Computed values

Within r2SCAN, an O atom (bonded to 2 Ga and 2 Zn; to 2 Ga and 1 Zn without the defect; 3.88 Å from the defect) at interstitial H (charge -1; as H on metal; nearest metals Ga at 1.6 Å, Zn at 2.0 Å, Ga at 2.8 Å, In at 3.0 Å and Ga at 3.3 Å) in amorphous InGaZnO4 (remark: such values missed their lab check; a learned potential made the glass; usually not the lowest form at this charge; includes a lasting rearrangement of the glass; the sign means little, as η is near 1) is found to have an electric quadrupole coupling constant C_Q of the O-17 nucleus of 2.32 MHz and a η (EFG) of 0.90.